Calculated properties

* Sn$_{4}$S$_{5}$Se$_{3}$ [Pm], substitutional iodine on the selenium site (I$_{\mathrm{Se}}$) (site 3 of 3), on 1 of 6 sublattice sites: PBEsol+D3(BJ) (remark: doubtful: it includes the strain energy of another functional's geometry) substitutional energy -0.30 eV
* HfSSe [P3m1], Br substituting for Se, 1 in 9: PBE+D3(BJ) substitutional energy -0.35 eV
* GeC$_{3}$O$_{8}$ [C2], substitutional gallium on the carbon site (Ga$_{\mathrm{C}}$) (site 2 of 2), on 1 of 6 sublattice sites: GGA-PBEsol substitutional energy -1.51 eV
* alpha-SrSi$_{2}$, substitutional barium on the strontium site (Ba$_{\mathrm{Sr}}$), on 1 of 16 sublattice sites: optB88-vdW (remark: doubtful: it includes the strain energy of another functional's geometry) substitutional energy -0.03 eV
* Cu [Fm$\bar{3}$m], manganese on a lattice site (Mn$_{\mathrm{Cu}}$), on 1 of 27 sublattice sites: GGA-PBEsol substitutional energy 0.62 eV
* Ge$_{2}$Si$_{3}$ [P$\bar{1}$], substitutional antimony on the germanium site (Sb$_{\mathrm{Ge}}$) (next to 2 Ge and 2 Si), on 1 of 16 sublattice sites: r2SCAN meta-GGA substitutional energy 1.02 eV
* Ta$_{2}$W$_{2}$Se$_{5}$Te$_{3}$ [P3m1], substitutional arsenic on the selenium site (As$_{\mathrm{Se}}$) (site 2 of 5), on 1 of 15 sublattice sites: PBE+D3(BJ) substitutional energy 1.67 eV
* BaThBr$_{6}$ [Pmma], substitutional lanthanum on the thorium site (La$_{\mathrm{Th}}$), on 1 of 4 sublattice sites: MACE-MPA-0 (machine-learned potential) (remark: doubtful: it includes the strain energy of another functional's geometry) substitutional energy -0.01 eV
* CaCuP [P6$_{3}$/mmc], substitutional mercury on the copper site (Hg$_{\mathrm{Cu}}$), on 1 of 8 sublattice sites: r2SCAN meta-GGA substitutional energy 1.64 eV
* SrHfP$_{2}$ [R$\bar{3}$m], substitutional barium on the strontium site (Ba$_{\mathrm{Sr}}$), on 1 of 7 sublattice sites: r2SCAN meta-GGA substitutional energy 0.48 eV
* CoSi$_{2}$ [I4/mmm], substitutional zinc on the silicon site (Zn$_{\mathrm{Si}}$), 1-in-16 doping, with +1% equibiaxial strain parallel to (001): MACE-MPA-0 (machine-learned potential) substitutional energy 0.97 eV
* CdSn$_{5}$O$_{6}$ [Pmm2], substitutional fluorine on the oxygen site (F$_{\mathrm{O}}$) (site 1 of 4), on 1 of 12 sublattice sites: rVV10 substitutional energy -0.78 eV
* SiSn [Cm], B substituting for Si (site 5 of 5), 1 in 15: PET-OMAD-S (machine-learned potential) substitutional energy 0.87 eV
* CsAlO$_{2}$ [Fd$\bar{3}$m], substitutional germanium on the aluminum site (Ge$_{\mathrm{Al}}$), on 1 of 8 sublattice sites: rSCAN (remark: doubtful: it includes the strain energy of another functional's geometry) substitutional energy 6.52 eV
* C$_{2}$As$_{2}$Te [P$\bar{3}$m1], substitutional sulfur on the tellurium site (S$_{\mathrm{Te}}$), on 1 of 7 sublattice sites: r2SCAN+D3(BJ) (remark: doubtful) substitutional energy -0.68 eV
* In$_{4}$Sb$_{3}$As [P$\bar{4}$3m], substitutional lead on the indium site (Pb$_{\mathrm{In}}$), on 1 of 16 sublattice sites: revTPSS (remark: doubtful: it includes the strain energy of another functional's geometry) substitutional energy 0.79 eV